According to HSE06 on r2SCAN geometries, a Ga atom (neighbours O at 1.86, 1.88, 1.89 and 2.05 Å; H at 1.70 Å; nearest metal Ga at 2.78 Å; 1.7 Å from the defect) at an O vacancy holding one H (charge +1; as H on metal; the missing O was bonded to 1 In and 3 Ga; nearest metals Ga at 1.9 Å, Ga at 1.9 Å, Ga at 2.2 Å, In at 2.3 Å and Ga at 3.4 Å) in In-Ga-O in the amorphous phase (In:Ga at. ratio 1:2) (remark: such values missed their lab check; a learned potential made the glass) has a ⁷¹Ga quadrupolar coupling constant C_Q of -22.3 MHz and an electric-field-gradient (EFG) asymmetry η of 0.29.

At the r2SCAN meta-GGA level, an O atom (bonded to 1 Ga and 3 Zn; 2.58 Å from the defect) at interstitial H (charge +1; as a hydroxyl; nearest metals Ga at 2.4 Å, Zn at 2.5 Å, Ga at 2.7 Å, Zn at 2.8 Å and In at 2.9 Å) in amorphous In-Ga-Zn-O (In:Ga:Zn = 1:1:2) (remark: not checked against measurements; a learned potential made the glass; without the cell's charged background, about 0.2 eV higher per unit of positive charge; with the core hole its sign may differ) shows an initial-state O 1s core-level shift (CLS) from the mean O binding energy in the defect-free film of 0.30 eV and an initial-state ΔBE(O 1s) vs. the same atom without the defect of 0.17 eV.

At the rev-vdW-DF2 level, an adsorbed molybdenum cluster of 6 atoms on clean monoclinic ZrO2(-111) (no reaction with the surface) (remark: the same calculation in r2SCAN+rVV10 missed its lab check) shows a flat-lying to heaped or upright conversion energy of -1.18 eV.

According to r2SCAN on HSE06 geometries, Y on Zr's site next to interstitial H in HfZrO4 [Pc] (polar orthorhombic phase, Hf and Zr in alternate (001) planes, charge -1, spin 1/2, about C1 symmetry, nucleus: Zr with 7 O at 2.05 to 2.25 Å, 3.53 Å from the atom with the most spin) (remark: hardly checked against measurements for such a metal; this charge is never the stable one; much of the isotropic part may be the PAW potential's error; the isotropic part is numerically unsure by about 3 MHz; the orbital term is left out, and may be large; the isotropic part lacks core polarization; in a test radical the isotropic part was over 25% off the all-electron value) has a ⁹¹Zr Fermi contact term A_iso of -9.60 MHz.